Formula & Symmetry & Case & expt. & Method & Remark & Result \\
\hline
body-centered cubic molybdenum & - & - & density 10.3 g/cm³ (fibre), a = 3.147 Å (powder, 298 K, X-ray diffraction) & PBEsol & - & density 10.38 g/cm³; mean distance to the nearest neighbour 2.712 Å; lattice constant a 3.132 Å; mean distance from the Mo site to its 8 nearest neighbours 2.712 Å \\
trigonal Hf$_2$TiC$_3$ & P-3m1 & biaxial ε$_∥$ = -1.5%, (0001) plane & - & PBE & - & lattice constant a 3.177 Å; lattice constant c 7.928 Å; density 10.56 g/cm³; mean distance to the nearest neighbour 2.248 Å; shortest distance from Ti to its first shell of neighbours 2.210 Å; longest distance from Ti to its first shell of neighbours 2.210 Å \\
rhombohedral In$_4$GaP$_2$Sb$_3$ & R3m & - & - & PET-OMat-S (machine-learned potential) & - & shear modulus (Hill average) 22.01 GPa; Young's modulus (Hill average) 56.47 GPa; Poisson's ratio (Hill average) 0.283; Vickers hardness (empirical estimate) 3.324 GPa; longitudinal speed of sound in a polycrystal 3.768 km/s; transverse speed of sound in a polycrystal 2.073 km/s \\
Pt$_3$TeS$_2$Se$_3$ & - & nanosheet, in-plane strain: +2%, biaxial & - & PBEsol & - & mean distance to the nearest neighbour 2.473 Å; height between the outermost atoms 2.704 Å; shortest distance from S to its first shell of neighbours 2.416 Å; longest distance from S to its first shell of neighbours 2.416 Å \\
monoclinic Ta$_5$NbN$_3$ & Cm & biaxial ε$_∥$ = -1%, (001) plane & - & r²SCAN & - & longest distance from Ta to its first shell of neighbours 2.157 Å; strain normal to the (001) plane 0.934 % \\
monoclinic Sn$_2$SSe & P2$_1$/c & - & - & rev-vdW-DF2 & - & density 5.539 g/cm³; mean distance to the nearest neighbour 2.691 Å; lattice constant a 6.023 Å; lattice constant b 11.55 Å; lattice constant c 6.016 Å; β of the conventional cell 93.51 ° \\
tetragonal LiCs$_3$BrICl$_2$ & P4/mmm & - & - & PET-OMat-S (machine-learned potential) & - & bulk modulus 11 GPa \\
cubic CsBiO$_3$ & Pm-3m & - & - & PW91 & doubtful & density of states within about 0.2 eV of the Fermi level 0.657 states/eV per atom \\